DFT results

| Formula | Symmetry | Case | Method | Remark | Result | lab value |
|---|---|---|---|---|---|---|
| ZrSSe | P3m1 | at 4.5 GPa | PBEsol on HSE06 bands + SOC | - | electron mobility (directional average, 300 K) 51.40 cm² V⁻¹ s⁻¹; electron mobility in the ab plane at 300 K 61.20 cm² V⁻¹ s⁻¹; electron mobility along the c axis at 300 K 31.79 cm² V⁻¹ s⁻¹; orientation-averaged mobility of holes at 300 K 113.3 cm² V⁻¹ s⁻¹; μ_h,ab (300 K) 74.98 cm² V⁻¹ s⁻¹; hole drift mobility μ_p (∥ c, T = 300 K) 189.9 cm² V⁻¹ s⁻¹ | - |
| ZnCu2Hf3 | P4/mmm | - | AM05 | doubtful: it includes the strain energy of another functional's geometry | formation energy -0.12 eV per atom | - |
| AlGaSeS | P3m1 | -3% biaxial strain in the (0001) plane, other dimensions held | rev-vdW-DF2 | - | elastic strain energy 18.41 meV per atom; mean in-plane stress (negative in compression) -4.315 GPa | - |
| CaF2 | P42/mnm | - | GGA-PBEsol | - | bulk modulus 70 GPa | CaF2 (Fm-3m): bulk modulus = 82.71 GPa (single crystal) |
| Co4NiCu | F-43m | on the lattice of TiNiCo4 | r2SCAN meta-GGA | - | calculated electronic band gap 0.00 eV | - |
| Al3NiCoRu | P4mm | - | HSE06 hybrid DFT | - | bulk modulus 194 GPa | - |
| VCdInBr6 | P312 | on the lattice of InMnVBr6 | r2SCAN meta-GGA | - | total magnetic moment per atom 0.24 μB per atom | - |
| ZrTa2AlC2 | P63mc | - | GGA-PBEsol | - | mean atomic volume 13.9 Å3/atom | - |
| Cu2In4BiSbTe4 | C222 | - | r2SCAN meta-GGA | - | mean atomic volume 32.5 Å3/atom | - |
| Zn4MgS4Se | R3m | on the lattice of CdZn4S4Se | HISS | - | calculated minimum direct energy gap 3.296 eV | - |
| RhAuO2 | P63/mmc | - | HSE06 hybrid DFT | without LO-TO splitting | highest-frequency Γ mode without LO–TO splitting 684 cm-1 | - |
| CdZn4Se4Te | R3m | at 1 GPa | GGA-PBEsol | - | mean atomic volume 24.1 Å3/atom | - |